DFT results

otherwise H-terminated Ge(110), band of the wag of PH2 bonded to Ge (one mode per cell) at the reacting site after the step PH3(g) → PH2* + H* (at two bonded surface atoms (bare Ge and bare Ge)), slab model with a cell area of 1.4 nm² by rev-vdW-DF2 (remark: the product may have lower forms) => harmonic vibrational frequency 608 1/cm
bare beta-Si3N4 (0001), band of the symmetric Si-N stretch of N bonded to Hf and two Si (mixed with the skeletal bend at Si bonded to Cl, Hf and three N; one mode per cell) at the reacting site after the step HfCl4 → HfCl3* + Cl*, slab model with a cell area of 1.5 nm² by rev-vdW-DF2 (remark: such values missed their lab check in r2SCAN+rVV10; the product may have lower forms; less sure, as it couples to atoms that were held) => harmonic vibrational frequency 793 1/cm
hydroxylated m-HfO2(-111) with 2.3 terminal and 2.3 bridging OH groups per nm², band of the bend of OH bonded to two Hf (mixed with the Hf-O stretch of OH bonded to two Hf; the 5th highest in wavenumber of 5 such; one mode per cell) at the reacting site after the step O-HfCl3* + H2O → O-HfCl2(OH)* + HCl (earlier: HfCl4 binds at O-H and loses Cl as HCl), slab model with a cell area of 1.3 nm² by rev-vdW-DF2 (remark: such values missed their lab check in r2SCAN+rVV10; the product may have lower forms) => harmonic vibrational frequency 473 1/cm
otherwise H-terminated Si(001)-2×1, loss peak (mostly the Si-H stretch of SiH2 bonded to two Si) in the infrared difference spectrum (after less before, reacting groups only, field normal to the surface, 20 cm-1 line width) of the step Cl* + H* → HCl(g) (with one atom from each of two neighbouring top atoms that aren't dimerised (SiH-Cl and SiH-H); each site atom also has an outer H), slab model with a cell area of 2.4 nm² by r²SCAN+rVV10 (remark: the product may have lower forms) => harmonic vibrational frequency 2234 1/cm
Ru(0001) (clean), band of the antisymmetric C-H stretch of CH3 bonded to Ru and Si (2 modes per cell) at the reacting site before the step Cl* + SiMe3* → SiMe3Cl (earlier: SiMe3Cl dissociates at its bond to Cl), slab model with a cell area of 1.0 nm² by rev-vdW-DF2 (remark: such values missed their lab check in r2SCAN+rVV10) => harmonic band position averaged over modes with intensities as weights 3017 1/cm
gaseous AlH2, name: aluminium dihydride by ωB97X-D3(BJ) => harmonic vibrational wavenumber (mode 1 of 3, in increasing order) 781 1/cm, harmonic vibrational wavenumber (mode 2 of 3, in increasing order) 1852 1/cm, harmonic vibrational wavenumber (mode 3 of 3, in increasing order) 1884 1/cm
α-Al2O3 (R-3c), Hf on Al's site next to interstitial O, charge +1, C1 symmetry, local vibrational mode: the highest of 2, mainly a stretch of O-O by HSE06 at r²SCAN's lattice (remark: its lab check passed, but had no case like this) => harmonic frequency 1180 1/cm
cubic Y2O3, Si(Y), charge +1, C2 symmetry, local vibrational mode: the 2nd highest of 4 by PBEsol at r²SCAN's lattice (remark: its lab check passed, but had no case like this) => harmonic frequency 736 1/cm